Calculated properties

Formula	Space group	Case	Theory	Remark	Result
BaIr2RhGa4	R-3m	Pt substituting for Ir, 1 in 8	rMS-RPBEl	-	density of states within about 0.4 eV of the Fermi level 0.411 states/eV per atom
Si8C7Ge	Amm2	neutral C vacancy (VC) (site 2 of 4), pure-element reservoirs, 32-atom supercell	PBEsol	-	formation energy 3.8 eV
CaBi2O6	P-31m	-	PBEsol	-	volume 15 Å³ per atom
Zr6N5(110) slab	C2/m	13.9 Å thick film	PET-MAD-S 1.6 (machine-learned potential)	-	surface energy 2.5 J/m²
ScHfRhCo	F-43m	Ir on the Rh site (IrRh), 1 in every 8 substituted	PBEsol	-	density of states within about 0.4 eV of the Fermi level 0.718 states/eV per atom; spin polarisation near the Fermi level 3.90 %; net spin moment of the cell 4.422 μB; largest spin moment on one atom 0.655 μB
ScInS2	P6_3/mmc	-	PBEsol	doubtful: the gap is so narrow that the bands may be inverted	hole mass (harmonic mean over directions) 0.257 m_e
Ba3CaRu2O9	P-3m1	-	PBEsol	-	density of states within about 0.4 eV of the Fermi level 0.585 states/eV per atom
CsBi2F7	-	(100)-cut slab, ~7 Å thick, indexed on the ordered crystal's axes, outermost F replaced by Cl	HSE06	-	ionization energy 8.0 eV
Sc8C4S2TeSe	Imm2	-	PBEsol	-	formation energy -1.2 eV per atom
lithium metaniobate (LiNbO3)	Pm	N on the O site (NO) (2-fold site), 1 in every 18 substituted	N12	doubtful: it includes the strain energy of another functional's geometry	substitution energy 5.4 eV
Ti3Br5Cl	Cm	-	rev-vdW-DF2	doubtful: it relaxed to a cell whose proportions differ from the given one's by over 8%	electron effective mass 1.34 electron masses
SrOsO3(001) slab	C2/m	16.4 Å thick film	r²SCAN+rVV10	-	surface energy 1.1 J/m²
Y3NpH8	Pm-3m	-	HSE06	not the ground state; doubtful: the cells may be in different spin or electronic states, so their differences needn't come from the stated change	magnetic moment 0.3 μB per atom
GaAl2P2Sb	Cm	-	optB86b-vdW	doubtful	hole mass (harmonic mean over directions) 0.397 m_e
W4Ni3	Cm	(010) surface, 5.3 Å film	PBEsol	doubtful: the cells may differ in a second way, such as a distortion that only some of them made, so their differences needn't come from the stated change	density of states within about 0.2 eV of the Fermi level 1.006 states/eV per atom
Zr2GaN	P6_3/mmc	Nb on the Zr site (NbZr), 1 in every 16 substituted	r2SCAN	-	lattice constant a 3.251 Å; lattice constant c 13.95 Å; mean distance from the doped site to its 3 nearest neighbours 2.223 Å; change in volume per atom -0.941 %